Calculated properties

- cubic CoSi₂ (cobalt disilicide) [Fm3̄m], cleavage along a (111) plane doped with B at Si sites, CaF2-type structure, B areal density 2.05 nm⁻² or 1 per 4 in-plane primitive cells, neutral supercell, cut between layers spaced 1.53 Å, Si outermost on both faces: RPBE on rescaled r2SCAN geometries (remark: not checked against measurements) change in the relaxed work of separation per B atom (its segregation energy from the crystal to the new surface, negative if it embrittles) -0.43 eV, relative change in the relaxed work of separation (from the pure crystal's) -5.2 %, relaxed work of separation (both faces together) 2.49 J/m²
- adsorbate-free Si(100) with buckled Si-Si dimers in a p(2×2) arrangement, Cl atom (in Cl3Si; bonded to Si; one of 3 alike) of the adsorbed product of the step SiCl3* → SiCl2* + Cl* (earlier: Si2Cl6 dissociates at its bond to SiCl3; SiCl3 = trichlorosilyl), surface coverage 0.85 nm⁻²: HSE06 ΔSCF on r2SCAN+rVV10 geometries (remark: not checked against measurements; the product may have lower forms) core-level Cl 2p3/2 binding-energy shift (relative to Cl bonded to Si in gaseous Si2Cl6) -1.80 eV
- polar orthorhombic hafnium dioxide [Pca2₁], oxygen-oxygen pair (Oᵢ–Oᵢ), charge +2, at a 3-fold site of O, C1 symmetry, atom: the O with the 3rd shortest nearest-neighbour distance of the defect's 3, with 1 O and 3 Hf as neighbours: r2SCAN on-site force constant (stiffest axis, with all other atoms held) 28.9 eV/Å², on-site force constant (middle axis, with all other atoms held) 19.9 eV/Å², on-site force constant (softest axis, with all other atoms held) 7.30 eV/Å²
- amorphous mixed oxide of indium, gallium and zinc in the atomic proportions 4:2:3, Zn atom (bonded to 4 O; 3.85 Å from the defect) at an O vacancy (charge 0; the missing O was bonded to 1 In, 1 Ga and 1 Zn; nearest metals Ga at 1.7 Å, Zn at 1.9 Å, In at 2.4 Å, Zn at 3.0 Å and Zn at 3.5 Å): HSE06 on r2SCAN geometries (remark: such values missed their lab check; a learned potential made the glass) quadrupole coupling C_Q of ⁶⁷Zn 17.9 MHz
- hexagonal gallium mononitride, cadmium-zinc pair (Cd_Ga–Zn_Ga), net magnetization 1 μB (q = -1), 0 μB (q = -2), metastable geometry for q = -2: DD-r2SCAN (remark: the pair isn't bound at some charges; from an extrapolated curve; such barriers missed their lab check, and real ones can be far lower) classical capture barrier from the configuration-coordinate curves (hole capture at charge -2) 1.25 eV
- gas-phase reaction of PtCl₂(CO)₂ with Cl₂ giving the oxidative-addition product PtCl₄(CO)₂: ωB97X-D3(BJ) Hirshfeld charge on the Pt in the first reactant 0.33 e, Cl-Cl distance (reacting bond in the second reactant) 1.98 Å, Cl-Cl Mayer bond order (reacting bond in the second reactant) 1.10, Hirshfeld charge on the Cl at the reaction site in the second reactant 0 e
- amorphous mixed oxide of indium, gallium and zinc in the atomic proportions 2:1:1, Ga atom (bonded to 4 O at 1.80 to 1.90 Å), defect-free, melt-quenched sample 8: LAK on r2SCAN geometries (remark: such values missed their lab check; a learned potential made the glass) quadrupole coupling C_Q of ⁷¹Ga 22.6 MHz
- hmds⁺ (rearranged) + SeH + 2 e⁻ dissociative-ionization channel of e⁻ + SeH(hmds) in the gas phase, hmds: bis(trimethylsilyl)amido: r2SCAN-D4//ωB97X-D3(BJ) (remark: not checked against measurements) thermochemical threshold energy at 0 K 8.12 eV
- Ru(0001) with a (2×2) O adlayer at quarter-monolayer coverage in hcp hollows, band of the antisymmetric In-C stretch of CH3 bonded to In (one mode per cell) at the reacting site after the step InMe3 → InMe2* + Me*, cell area 1.0 nm²: rev-vdW-DF2 (remark: such values missed their lab check in r2SCAN+rVV10; the product may have lower forms) harmonic wavenumber 528 cm-1
- amorphous In-Zn oxide (In:Zn = 5:1), O atom (neighbours Zn at 1.86 Å (which has 3 O), In at 2.07 Å (5 O), In at 2.13 Å (5 O); 2.74 Å from the defect) at interstitial H (charge 0; as H on metal; nearest metals Zn at 1.8 Å, In at 2.2 Å, In at 2.8 Å, In at 3.0 Å and Zn at 3.1 Å): r2SCAN (remark: a learned potential made the glass; the structure isn't a minimum in HSE06; this form is never the stable one in HSE06) isotropic ¹⁷O hyperfine coupling -8.2 MHz, principal ¹⁷O hyperfine value (smallest in size) 0.8 MHz, principal ¹⁷O hyperfine value (middle in size) 1.2 MHz, principal ¹⁷O hyperfine value (largest in size) -26.7 MHz
- a-HfO₂-coated a-SiO₂, Hf atom (bonded to 6 O at 2.01 to 2.21 Å; bonded to the added O; 1.4 Å into the amorphous HfO2 from the interface) at interstitial O (charge +2; 1.8 Å into the amorphous HfO2 from the interface) in a stack: r2SCAN ΔSCF on HSE06 geometries (remark: atoms' shifts narrowly missed their lab check; one small model of the interface; includes a wider rearrangement of the stack; atoms move off their sites; the frozen core made Hf's shifts 21% too large in test molecules) core-level Hf 4f binding-energy shift (relative to the mean line inside the amorphous HfO2 without the defect) 0.59 eV
- formation of RhH(PF₃)₃* and PF₃* from RhH(PF₃)₄* on the (111) facet of Rh already carrying 1.9 PF₃* per nm², surface cell area 1.57 nm²: RPBE//rev-vdW-DF2 (remark: it binds differently on the clean surface; the clean surface's value is doubtful; the top lies below the separated reactants or products) energy of the transition state less that on the clean surface, both relative to the gas -0.39 eV
- cubic TiC (titanium(IV) carbide) [Fm3̄m], bound P–vacancy pair, with the vacancy on the Ti site,, 4 C around P, host C atoms off their lattice positions, vacancy creation counted, references P2 gas and pure Ti: RPBE on rescaled r2SCAN geometries (remark: not checked against measurements) solution energy (without zero-point energy) 3.90 eV, solution energy (with zero-point energy from r2SCAN) 3.97 eV
- zinc blende gallium monophosphide, substitutional iridium impurity at the gallium site, net magnetization 0 μB (q = 0), 1 μB (q = -1), metastable geometry for q = -1: DD-r2SCAN (remark: the spin is unsure; a lower electronic state was found) transition level above valence band (0/-1) 1.25 eV, transition level below conduction band (0/-1) 1.10 eV
- gas-phase protolysis ScCp2Cl + CH3OH → Sc(CH3O)Cp2 + HCl: ωB97X-D3(BJ) Sc-Cl distance (reacting bond in the first reactant) 2.37 Å, Sc-Cl Mayer bond order (reacting bond in the first reactant) 1.00, Hirshfeld charge on the Sc in the first reactant 0.44 e, H-O distance (reacting bond in the second reactant) 0.96 Å, H-O Mayer bond order (reacting bond in the second reactant) 0.98
- InAl3P4 [P-43m], Sn on P's site, an ordered alloy: G0W0 from r2SCAN + r2SCAN relaxation energies (remark: a charge may not be stable; the host's gap may be too narrow; a doubtful quasiparticle; not converged with the cell's size; not checked against measurements) transition level above valence band (+2/+1) 0.22 eV
- reaction MoBr₄(g) + 10/3 SiH₃N(CH₃)₂(g) → MoSi₂(s) + 4/3 SiBr₃N(CH₃)₂(g) + 2 CH₃NCH₂(g) + 6 H₂(g): CCSD(T) with measured sublimation enthalpies and rev-vdW-DF2's formation energy of the solid reaction enthalpy at 298 K -2.89 eV
- bare Ti(0001) slab, C atom (in C2H5S; bonded to 2 H, C and S) of reacted EtSH (split into C2H5S (on Ti) and H (on Ti)), surface coverage 0.84 nm⁻²: r2SCAN ΔSCF on r2SCAN+rVV10 geometries (remark: its lab check passed, but had no case like this; other products may be lower) core-level C 1s binding energy (from the Fermi level, calibrated to one measured line) 285.03 eV
- amorphous mixed oxide of indium, gallium and zinc in the atomic proportions 2:3:1, Zn atom (bonded to 5 O; to 4 O without the defect; 3.53 Å from the defect) at interstitial H (charge +1; as a hydroxyl; nearest metals Ga at 2.4 Å, Ga at 2.5 Å, Ga at 2.6 Å, In at 2.8 Å and Zn at 2.8 Å): r2SCAN (remark: not checked against measurements; a learned potential made the glass; without the cell's charged background, about 0.2 eV higher per unit of positive charge; with the core hole its sign may differ) initial-state Zn 1s binding-energy shift (relative to its element's mean in the defect-free film) -0.43 eV, initial-state Zn 1s binding-energy shift (relative to the same atom without the defect) 0.00 eV
- gaseous Mo(CO)5(py), name: pentacarbonyl(pyridine)molybdenum: binary-encounter-Bethe (BEB) theory on Hartree-Fock orbitals with an ωB97M-V threshold (remark: not checked against measurements; its ionization threshold is unsure) electron-impact ionization rate coefficient (Maxwellian electrons, kT = 2 eV) 1.5e-15 m³/s, electron-impact ionization rate coefficient (Maxwellian electrons, kT = 3 eV) 7.9e-15 m³/s, electron-impact ionization rate coefficient (Maxwellian electrons, kT = 5 eV) 4e-14 m³/s, electron-impact ionization rate coefficient (Maxwellian electrons, kT = 10 eV) 1.9e-13 m³/s
- a shorted capacitor of polar (Pca21) Hf0.5Zr0.5O2 (111) between Rh(111) electrodes, 6 cation planes thick, ordered alloy, fcc Rh strained to fit the film, abrupt single-domain model, polarization counted from cubic fluorite, with 1/2 O removed for each outermost cation at its top interface, polarized toward the top interface: RPBE on r2SCAN+rVV10 geometries (remark: the same calculation in HSE06 missed its lab check) electron barrier (interface that the polarization points away from) 1.80 eV, electron barrier (interface that the polarization points toward) 1.69 eV, hole barrier (interface that the polarization points away from) 2.34 eV, hole barrier (interface that the polarization points toward) 2.45 eV
- SiO2 on Si(001) (model 3), Si dangling bond (backed by three Si, a centre of the Pb family) near the interface, 0.9 Å into the Si from interface 1, total charge 0, reaction: Si-H + H2O → Si-OH + H2: r2SCAN+rVV10 (remark: one path at one site in one model; not checked against measurements) energy of the transition state relative to the neutral passivated site alone and H2O in the gas 1.10 eV, energy of the final state relative to the neutral passivated site alone and H2O in the gas -0.68 eV
- isolated Cu adatom at the A-type step (square microfacet) of Zn(0001): transition-state theory on r2SCAN+rVV10 (remark: this method missed its lab check on barriers; the adatom is metastable, as it's lower once it enters or rearranges the surface) rate per path of hopping along the step's foot (25 °C) 1.7e+06 s⁻¹, rate per path of hopping along the step's foot (100 °C) 3.1e+07 s⁻¹, rate per path of hopping along the step's foot (250 °C) 8.9e+08 s⁻¹, rate per path of hopping along the step's foot (400 °C) 5.6e+09 s⁻¹
- Hf(NMe2)4 adsorbed on bare diamond(100), with symmetric dimers (2×1), coverage 0.99 per nm², intact: RPBE-D3//r2SCAN+rVV10 (remark: the same calculation in r2SCAN+rVV10 missed its lab check; partly dissociated, with a bond stretched by over 18%; at best metastable, as a reacted form is lower in r2SCAN+rVV10) adsorption energy (negative if bound) -2.59 eV
- protolytic elimination of HBr from SiH₂Br₂ + H₂ to form SiH₃Br in the gas phase: PW6B95-D3(BJ)//ωB97X-D3(BJ) (remark: the same calculation in ωB97M-V missed its lab check on activation energies) activation enthalpy at 298 K (from separated reactants, singlet path) 201.0 kJ/mol
- α-Al₂O₃(0001) hydroxylated to 15.3 bridging OH/nm², reaction O-Ta(NtBu)(NEt2)2* + H2O → O-Ta(NtBu)(NEt2)(OH)* + HNEt2 (co-reactant's ligand exchange; following O-H* + Ta(NtBu)(NEt2)3 → O-Ta(NtBu)(NEt2)2* + HNEt2; the grafted Ta is bonded to one O and two OH of the surface), 1.37 nm² supercell: transition-state theory on HSE06-D3(BJ)//r2SCAN+rVV10 (remark: r2SCAN+rVV10 missed its lab check on barriers; a higher saddle may lie on the way; a lower path may exist) log10 of the rate constant of crossing the barrier in s⁻¹ (from the adsorbed state, 300 °C) 0.6, log10 of the rate constant of crossing the barrier in s⁻¹ (from the adsorbed state, 400 °C) 2.3
- H-covered 4H-SiC(11-20), reaction Al(CH3)3(g) + H* → Al(CH3)2* + CH4(g) (exchange with a surface group; the two bonds swap partners) at a surface Si atom, 1.07 nm² cell: r2SCAN+rVV10 (remark: not checked against measurements) adsorption energy before reaction (negative if bound) -0.66 eV, reaction energy (from the separated reactants to the separated products) -0.18 eV, reaction energy (from the separated reactants to the adsorbed products, before desorption) -0.38 eV, desorption energy of the gaseous product 0.20 eV
- the reaction SiHCl3* → SiHCl2* + Cl* on Si/Ti-terminated Ti5Si3(0001): harmonic transition-state theory on RPBE//rev-vdW-DF2 (remark: the saddle has no imaginary mode on a rigid slab; the program warned about an electronic state; the barrier may be too low, as DFT didn't follow the whole path; it probably has a faster way to split) log10 of the reaction probability per collision from the gas (300 °C) 0.0
- breaking of the Si-O bond in a cluster model of SiO₂, Si(OH)₃-OSi(OH)₃, on reaction with HF in the aqueous phase, 1 extra explicit H2O, 1 M etchant, associative mechanism: ωB97M-V/SMD//B3LYP-D4 (remark: this method missed its lab check) electronic energy of the third intermediate relative to the separated reactants (adduct) -21.8 kJ/mol, electronic energy of the fourth transition state relative to the separated reactants (Si-O breaks) -19.4 kJ/mol, electronic energy of the product complex relative to the separated reactants -50.0 kJ/mol
- Pca2_1 ZrO₂ (111) slab in vacuum (6 cation layers), polar axis c, with 1 × (OH⁻ added on the positive face and H⁺ added on the negative face), doped with 1 Ge for Zr per 46 Å² cell, dopants in the outermost cation layer at the polarization's positive face: LDA on r2SCAN+rVV10 geometries (remark: not checked against measurements; sensitive to the arrangement of H) change on doping in the vacuum-level step (polarization's positive face minus polarization's negative face) -0.26 eV
- Ni at the Σ9 (114)[1-10] symmetric tilt grain boundary in bcc W, substituting for W, 1.17 solute atoms per nm²: PBEsol + Landauer transport (remark: the same calculation in r2SCAN missed its lab check on pure metals' clean boundaries; the functionals differ widely on the added resistance; may not be converged) specific resistance added to the clean boundary's 0.040 fΩ m², specific resistance 1.27 fΩ m², mean electron reflection probability 54.7 %, Landauer conductance per area 0.4321 ×10¹⁵ S/m²
- H-free a-SiO_xC_y with 9 at.% C (cell composition Si₄₂C₁₀O₆₄), reaction Si-O + HBr → Si-Br + H-O of one molecule with one Si-O bond, at the transition state for one 1.65 Å bond selected for low TS energy, attacked Si coordinated to 3 O and 1 C, leaving O to 2 Si at 92° to that bond: r2SCAN+rVV10 (remark: the glass is a bond-switching model; the highest of 2 saddles) Bader charge of the attacked Si 3.11 e, Bader charge of the leaving O -1.56 e, Bader charge of the molecule's Br -0.62 e, Bader charge of the transferred H 0.59 e